DFT results

Calculations on an O atom (bonded to 1 In, 1 Ga and 1 Zn; 2.89 Å from the defect) at interstitial H (charge -1; as H on metal; nearest metals Ga at 1.7 Å, Zn at 1.8 Å, Ga at 3.1 Å, In at 3.4 Å and In at 3.5 Å) in low-density a-InGaZnO₄ (ρ = 4.75 g/cm³) with r²SCAN (remark: such values missed their lab check; a learned potential made the glass; usually not the lowest form at this charge) yield a quadrupole coupling C_Q of ¹⁷O of 4.90 MHz and a field-gradient asymmetry η of 0.26.
Calculations on an O atom (bonded to 1 Ga and 2 Zn at 1.84 to 1.92 Å) in a-InGaZnO (In:Ga:Zn = 2:1:2) (quenched, defect-free, sample ID 4) with r²SCAN (remark: such values missed their lab check; a learned potential made the glass) yield a quadrupole coupling C_Q of ¹⁷O of 5.17 MHz and a field-gradient asymmetry η of 0.44.
Calculations on an O atom (bonded to 1 In, 1 Ga and 1 Zn; 3.42 Å from the defect) at interstitial H (charge -1; as a hydroxyl; nearest metals Zn at 2.1 Å, Zn at 2.3 Å, Ga at 2.3 Å, In at 2.7 Å and In at 3.0 Å) in a-InGaZnO (In:Ga:Zn = 2:1:1) with r²SCAN (remark: such values missed their lab check; a learned potential made the glass; it may ionize in a larger cell; metals trap two of the electrons, and in HSE06 such forms are almost never as stable as charge +1) yield a quadrupole coupling C_Q of ¹⁷O of 4.41 MHz and a field-gradient asymmetry η of 0.49.
Calculations on an O atom (bonded to 2 In and 2 Zn; 3.44 Å from the defect) at an O vacancy (charge 0; the missing O was bonded to 1 In, 1 Ga and 1 Zn; nearest metals In at 1.4 Å, Zn at 1.9 Å, Zn at 2.7 Å, Ga at 3.1 Å and In at 3.4 Å) in a-InGaZnO (In:Ga:Zn = 4:2:3) with LAK on r2SCAN geometries (remark: such values missed their lab check; a learned potential made the glass) yield a quadrupole coupling C_Q of ¹⁷O of 1.29 MHz.
Calculations on an O atom (of a hydroxyl; neighbours In at 2.15 Å (which has 6 O), In at 2.27 Å (5 O), In at 2.48 Å (6 O); H at 0.969 Å; 0.97 Å from the defect) at interstitial H (charge -1; as a hydroxyl; nearest metals In at 2.6 Å, Ga at 2.7 Å, In at 2.7 Å, In at 2.7 Å and In at 2.8 Å) in a-InGaZnO (In:Ga:Zn = 10:1:1) with LAK on r2SCAN geometries (remark: such values missed their lab check; a learned potential made the glass; it may ionize in a larger cell; metals trap two of the electrons, and in HSE06 such forms are almost never as stable as charge +1) yield a quadrupole coupling C_Q of ¹⁷O of -6.32 MHz and a field-gradient asymmetry η of 0.51.
Calculations on an O atom (neighbours Ga at 1.82 Å (which has 4 O), Ga at 2.05 Å (5 O), In at 2.19 Å (5 O); 2.48 Å from the defect) at an O vacancy holding one H (charge -1; as H on metal; the missing O was bonded to 1 In and 2 Ga; nearest metals In at 1.5 Å, Ga at 1.7 Å, Ga at 2.7 Å, Ga at 3.5 Å and In at 3.7 Å) in amorphous In-Ga oxide (In:Ga = 1:1) with LAK on r2SCAN geometries (remark: such values missed their lab check; a learned potential made the glass; metals trap two of the electrons, and in HSE06 such forms are almost never as stable as charge +1) yield a quadrupole coupling C_Q of ¹⁷O of 5.40 MHz and a field-gradient asymmetry η of 0.10.